densified glassy SiO$_2$, one NO molecule, saddle-point configuration at one amorphous cell's Si8O8 ring bottleneck, nearest atom 1.68 Å from the center in the gas-free matrix, minimum penetrant–matrix distance N–O 2.36 Å
functional: r²SCAN+rVV10
remark: the glass is a bond-switching model; the search can miss sites where the gas takes an electron or reacts; a lower path may be missing
net Bader charge on the molecule: -0.05 e
on-molecule spin as a fraction of the free-molecule spin (S/S$_{free}$): 0.95
intramolecular bond distance: 1.167 Å
maximum host-atom displacement: 1.01 Å
strain energy of the glass network: 0.67 eV
deformation energy E$_{def}$ remaining after guest removal: 0.08 eV